## Rh$_3$W in No. 194, Ta substitutional on W, site fraction 1/6
GGA-PBEsol results
density of states within about 0.4 eV of the Fermi level: 0.670 states/eV per atom

## C$_2$SbSnZr$_4$ in No. 187, (11$\bar{2}$0) surface, film thickness 8.4 Å
DFT-LDA results
work function: 3.92 eV

## Bi$_2$MnO$_8$Pd$_3$ in No. 2, Cd substitutional on Bi, site fraction 1/4
TM results
remark: doubtful: it includes the strain energy of another functional's geometry
substitution energy: 0.45 eV

## Br$_5$Fr$_4$Tl in No. 79
PET-MAD-S 1.6 (machine-learned potential) results
volume: 47.4 Å³/atom

## CaIn$_6$Sc in No. 123, neutral Ca self-interstitial, supercell of 32 atoms
GGA-PBEsol results
density of states within about 0.4 eV of the Fermi level: 0.487 states/eV per atom

## Cs2HOCl in P21/m
GGA-PBEsol results
remark: doubtful
hole mass (harmonic mean over directions): 3.326 m_e

## SrScHfPt2, (100) film, about 9 Å thick
r2SCAN-L results
density of states within about 0.2 eV of the Fermi level: 1.111 states/eV per atom

## Rb2ScAlF4Cl4 in I4/mmm, no. 139
evGW@r2SCAN results
theoretical band gap: 9.92 eV

## AlIn$_3$N$_3$P in No. 156, (11$\bar{2}$0) surface, film thickness 5.3 Å
GGA-PBEsol results
ionization energy: 5.14 eV

## La2Zn6SiGe in Amm2
N12 results
density of states within about 0.4 eV of the Fermi level: 0.301 states/eV per atom

## Ba$_6$BiGaSb in No. 174
DFT-LDA results
remark: doubtful: it includes the strain energy of another functional's geometry
energy of mixing from Ba6GaSb2 and Ba6GaBi2 in the P-62m structure: 0.214 meV/atom

## perovskite O$_3$ScY
r2SCAN+D3(BJ) results
energy of formation: -3.92 eV/atom

## CaMgLa2 in P4mm
HSE results
density of states within about 0.4 eV of the Fermi level: 0.962 states/eV per atom

## HfN$_5$Ti$_3$V in No. 8
r²SCAN results
lattice constant a: 10.01 Å
lattice constant b: 3.035 Å
lattice constant c: 7.433 Å

## CsRbHgF6 in P3m1, neutral F interstitial, 27-atom cell
r2SCAN+D4 results
remark: doubtful: the cells may differ in a second way, such as a distortion that only some of them made, so their differences needn't come from the stated change
density of states within about 0.4 eV of the Fermi level: 0.474 states/eV per atom

## Hg$_3$Yb in No. 194
MACE-MPA-0 (machine-learned potential) results
energy of formation: -0.46 eV/atom

## Ga5AlAs5Sb in Cm, P substituting for Sb, 1 in 4
evGW@r2SCAN results
theoretical widest gap near the Fermi level: 1.613 eV
theoretical gap between filled and empty levels: 1.613 eV

## I$_4$STl$_6$ in No. 128, neutral missing Tl atom (site 1 of 2), supercell of 44 atoms
HSE results
theoretical widest gap near the Fermi level: 2.050 eV
largest spin moment on one atom: 0.216 μB
expt.: undoped I4STl6 (P4/mnc): band gap 2.04 eV

## LaMg$_2$ in No. 194, neutral La-on-Mg antisite defect (site 2 of 2), supercell of 36 atoms
GGA-PBEsol results
density of states within about 0.4 eV of the Fermi level: 1.088 states/eV per atom

## ScAuAg in P4/nmm, (100) surface, 7.0 Å film
HSE results
remark: doubtful: it includes the strain energy of another functional's geometry
surface energy: 1.57 J/m2

## Ir$_4$La$_3$P$_4$ in No. 71, neutral N interstitial defect, 33-atom supercell, elemental reference states
MACE-MPA-0 (machine-learned potential) results
defect formation energy: 0.63 eV

## GeO$_8$Si$_2$Zn$_2$ in No. 12
SevenNet-l3i5 (machine-learned potential) results
bulk modulus: 77 GPa

## RuN2 in Pnnm, Br substituting for N, 1 in 16
HSE12s results
remark: doubtful: the cell isn't fully relaxed
density of states within about 0.4 eV of the Fermi level: 0.116 states/eV per atom

## ordered LiBr$_{0.5}$I$_{0.5}$ in No. 122
r²SCAN results
hole mass (harmonic mean over directions): 1.470 m_e

## MgZr4Cu in P4/mmm, (101) surface, 12.1 Å film
r²SCAN results
density of states within about 0.2 eV of the Fermi level: 0.865 states/eV per atom

## 16H polytype of CdI$_2$ in No. 186, two-dimensional (2D) nanosheet, 1 monolayer
rVV10 results
electron affinity: 4.16 eV

## SiZr$_2$ in No. 140, Ti substitutional on Si, site fraction 1/8
GGA-PBEsol results
density of states within about 0.4 eV of the Fermi level: 0.770 states/eV per atom

## Al$_4$AuPdY$_2$ in No. 38, (010) surface, film thickness 4.3 Å
r²SCAN results
density of states within about 0.2 eV of the Fermi level: 0.634 states/eV per atom

## CaLa$_3$Pt$_2$ in No. 26, (110) surface, film thickness 4.3 Å
HSE results
density of states within about 0.2 eV of the Fermi level: 0.824 states/eV per atom

## HfTe in No. 187, (11$\bar{2}$0) surface, film thickness 7.4 Å
PET-OMat-S (machine-learned potential) results
surface energy: 0.92 J/m2

## ZnN4H8Cl2 in C2/m, S substituting for Cl, 1 in 6
SevenNet-l3i5 (machine-learned potential) results
substitution energy: 2.22 eV

## Ge$_3$Nb$_3$Ta$_2$Ti in No. 146
GGA-PBEsol results
highest zone-centre vibration of the computed cell: 279.6 cm⁻¹